With r²SCAN+U, we obtain for Ba₂AlMoO₆ (space group I4/mmm) a minimum Mo–O interatomic distance of 1.92 Å, a minimum Al–O interatomic distance of 1.95 Å and a minimum Ba–O interatomic distance of 2.80 Å. Calculations on Zr₂NbGe (space group P4/mmm) with r2SCAN meta-GGA yield a minimum Zr–Ge interatomic distance of 2.91 Å and a minimum Zr–Nb interatomic distance of 2.98 Å. With r²SCAN+U, we obtain for BaTi₂Nb₂O₆ (space group P4/mmm) a minimum Ti–O interatomic distance of 1.96 Å, a minimum Nb–O interatomic distance of 2.05 Å and a minimum Ba–O interatomic distance of 2.87 Å. With r²SCAN+rVV10, we obtain for BaSrCu₂ (space group P-6m2) a Cu–Cu nearest-neighbor distance of 2.50 Å, a minimum Sr–Cu interatomic distance of 3.18 Å and a minimum Ba–Cu interatomic distance of 3.28 Å. Calculations on K₃Os₂P₃ (space group P2₁/m) with r2SCAN meta-GGA yield a minimum Os–P interatomic distance of 2.27 Å and a minimum K–P interatomic distance of 3.09 Å. Calculations on CaAuZnSi₂ (space group I-4m2) with r2SCAN meta-GGA yield a Si–Si nearest-neighbor distance of 2.32 Å, a minimum Au–Si interatomic distance of 2.53 Å, a minimum Zn–Si interatomic distance of 2.53 Å and a minimum Ca–Si interatomic distance of 3.18 Å. With r2SCAN meta-GGA, we obtain for Sr₂MgRh₃As₄ (space group P-4m2) a minimum Rh–As interatomic distance of 2.46 Å, a minimum Mg–As interatomic distance of 2.64 Å and a minimum Sr–As interatomic distance of 3.28 Å. With r2SCAN meta-GGA, we obtain for GdRhPO (space group P4/nmm) a minimum Gd–O interatomic distance of 2.28 Å and a minimum Rh–P interatomic distance of 2.34 Å. With r2SCAN meta-GGA, we obtain for Ba₃Lu₂O₅F₂ (space group I4/mmm) a minimum Lu–O interatomic distance of 2.10 Å, a minimum Lu–F interatomic distance of 2.45 Å and a minimum Ba–O interatomic distance of 2.68 Å. With r2SCAN meta-GGA, we obtain for CsSb4F13 (space group I-4) a minimum Sb–F interatomic distance of 1.94 Å and a minimum Cs–F interatomic distance of 2.95 Å. Calculations on Ca₅CuGa₄ (space group P4/mmm) with r2SCAN meta-GGA yield a minimum Ca–Cu interatomic distance of 3.11 Å and a minimum Ca–Ga interatomic distance of 3.13 Å. Calculations on Er₆IrI₁₀ (space group P-1) with r²SCAN+rVV10 yield a minimum Er–Ir interatomic distance of 2.61 Å and a minimum Er–I interatomic distance of 2.98 Å. Calculations on PdGe14Si17 (space group Pm) with r2SCAN meta-GGA yield a minimum Pd–Si interatomic distance of 2.31 Å, a Si–Si nearest-neighbor distance of 2.35 Å and a minimum Ge–Si interatomic distance of 2.38 Å. With r²SCAN+rVV10, we obtain for Ba2IrSnN (space group P4/mmm) a minimum Ir–N interatomic distance of 1.86 Å, a minimum Ba–N interatomic distance of 3.01 Å and a minimum Ba–Sn interatomic distance of 3.54 Å. With r2SCAN meta-GGA, we obtain for Rh₃H₈ (space group Pm-3m) a minimum Rh–H interatomic distance of 1.81 Å. With r²SCAN+rVV10, we obtain for K₂Cu₂ThTe₄ (space group C2/m) a minimum Cu–Te interatomic distance of 2.64 Å, a minimum Th–Te interatomic distance of 3.11 Å and a minimum K–Te interatomic distance of 3.47 Å. With r²SCAN+rVV10, we obtain for C6H2N2S2 (space group P-1) a minimum C–H interatomic distance of 1.08 Å, a minimum C–N interatomic distance of 1.16 Å, a C–C nearest-neighbor distance of 1.34 Å and a minimum C–S interatomic distance of 1.71 Å. Calculations on CoZnSn (space group P2₁/m) with r2SCAN meta-GGA yield a minimum Co–Zn interatomic distance of 2.54 Å and a minimum Co–Sn interatomic distance of 2.58 Å. Calculations on ScPdAu (space group I4mm) with r2SCAN meta-GGA yield a minimum Sc–Pd interatomic distance of 2.81 Å and a minimum Pd–Au interatomic distance of 2.85 Å. With r²SCAN+U, we obtain for Na₂Co(SO₄)₂·4H₂O (space group P2₁/c) a minimum H–O interatomic distance of 0.98 Å, a minimum S–O interatomic distance of 1.47 Å, a minimum Co–O interatomic distance of 2.09 Å and a minimum Na–O interatomic distance of 2.35 Å. Calculations on C₈H₁₆CuF₆N₄O₄ (space group C2/c) with r²SCAN+rVV10 yield a minimum N–H interatomic distance of 1.02 Å, a minimum H–C interatomic distance of 1.09 Å, a minimum C–O interatomic distance of 1.24 Å, a minimum C–F interatomic distance of 1.34 Å and a minimum N–Cu interatomic distance of 1.99 Å. Calculations on C₂₄H₃₀S₂Se₄ (space group P-1) with r²SCAN+rVV10 yield a minimum C–H interatomic distance of 1.08 Å, a C–C nearest-neighbor distance of 1.37 Å, a minimum C–S interatomic distance of 1.71 Å and a minimum C–Se interatomic distance of 1.91 Å. Calculations on ErMn₄Al₈ (space group I4/mmm) with r2SCAN meta-GGA yield a Mn–Mn nearest-neighbor distance of 2.54 Å, a minimum Mn–Al interatomic distance of 2.57 Å and a minimum Er–Al interatomic distance of 3.03 Å. With r2SCAN meta-GGA, we obtain for In₂PaNbO₈ (space group Cmmm) a minimum Nb–O interatomic distance of 1.98 Å, a minimum Pa–O interatomic distance of 2.10 Å and a minimum In–O interatomic distance of 2.15 Å.